Calculated properties

formula, symmetry, system, theory, remark, result
amorphous SiO2 with an amorphous HfO2 overlayer, -, O atom (bonded to 1 Si at 1.64 Å and 2 Hf at 2.15 to 2.28 Å; 2.3 Å from the defect's centre; 1.2 Å into the amorphous HfO2 from the interface) at an O vacancy (charge +1; spin moment 1 μB; 2.7 Å into the amorphous HfO2 from the interface) in a stack, r²SCAN ΔSCF on HSE06 geometries, atoms' shifts narrowly missed their lab check; one small model of the interface; the mean of any spin-split line; includes a wider rearrangement of the stack, oxygen 1s binding energy minus its average over the interior of the amorphous HfO2 lacking the defect 1.64 eV
HfO2 on (001) silicon, -, O atom (bonded to 3 Hf at 2.01 to 2.13 Å; 0.1 Å from the defect's centre; 4.3 Å into the amorphous HfO2 from the interface) at an O vacancy (charge +2; 4.2 Å into the amorphous HfO2 from the interface) in a stack, HSE06 ΔSCF, atoms' shifts narrowly missed their lab check; one small model of the interface; includes a wider rearrangement of the stack; atoms move off their sites; the defect has rebonded away from its first site; not converged with the cell's size, O 1s chemical shift relative to the same atom in the absence of the defect 0.44 eV
anatase titanium dioxide, I41/amd, "F on the O site, charge +1, atom: O with 3 Ti at 1.82 to 2.03 Å, 3.8 Å from the defect", HSE06 ΔSCF on r²SCAN geometries, such values missed their lab check, O 1s binding energy shift with respect to the pristine bulk 0.41 eV
amorphous Ga-Zn oxide (Ga:Zn = 2:1), -, "O atom (neighbours Ga at 1.85 Å (which has 4 O), Ga at 1.87 Å (3 O), Zn at 2.17 Å (6 O); 2.92 Å from the defect) at an O vacancy (charge 0; the missing O was bonded to 2 Ga and 1 Zn; nearest metals Ga at 1.5 Å, Ga at 1.7 Å, Zn at 2.2 Å, Ga at 3.2 Å and Ga at 3.3 Å)", r²SCAN ΔSCF, not checked against measurements; a learned potential made the glass, core-electron binding energy shift ΔCEBE of O 1s from the O mean in the defect-free film -0.58 eV
a-HfO2 on monolayer WS2, -, O atom (bonded to 2 Hf at 1.94 to 1.99 Å with an angle of 110°; 0.0 Å from the defect's centre; 1.2 Å into the amorphous HfO2 from the interface) at an O dangling bond (backed by two Hf) (charge -1; 1.2 Å into the amorphous HfO2 from the interface) in a stack, HSE06 ΔSCF on HSE06+D3(BJ) geometries, atoms' shifts narrowly missed their lab check; one small model of the interface, O 1s chemical shift relative to the same atom in the absence of the defect -2.56 eV
non-crystalline In–Ga–Zn oxide with [In]:[Ga]:[Zn] = 1:1:4, -, "O atom (neighbours Zn at 1.92 Å (which has 4 O), Zn at 1.97 Å (4 O), Zn at 1.98 Å (4 O), Zn at 1.99 Å (4 O)), defect-free quenched configuration #2", LAK ΔSCF on r²SCAN geometries, not checked against measurements; a learned potential made the glass, core-electron binding energy shift ΔCEBE of O 1s from the O mean in the defect-free film 0.03 eV
"InGaZnO4 (amorphous, quench rate = 3 K/ps)", -, "O atom (of a hydroxyl; neighbours Ga at 1.94 Å (which has 4 O), Zn at 2.08 Å (4 O), In at 2.46 Å (5 O); H at 0.979 Å; 0.98 Å from the defect) at interstitial H (charge -1; as a hydroxyl; nearest metals Ga at 2.4 Å, In at 2.4 Å, Zn at 2.4 Å, In at 2.7 Å and Ga at 3.4 Å)", HSE06 ΔSCF on r²SCAN geometries, "a learned potential made the glass; metals trap two of the electrons, and in HSE06 such forms are almost never as stable as charge +1; includes a lasting rearrangement of the glass; without the cell's charged background, about 0.2 eV higher per unit of positive charge", core-electron binding energy shift ΔCEBE of O 1s from the O mean in the defect-free film 2.19 eV
monoclinic ZrO2, P21/c, "Ag on Zr's site, charge -1, atom: O with 1 Ag at 1.96 Å and 2 Zr at 2.04 to 2.20 Å, 2.0 Å from the defect", HSE06 ΔSCF on r²SCAN geometries, such values missed their lab check, O 1s XPS chemical shift vs. the equivalent site in the defect-free crystal -0.12 eV; O 1s core-level binding energy shift relative to the average over O sites in the perfect crystal -0.37 eV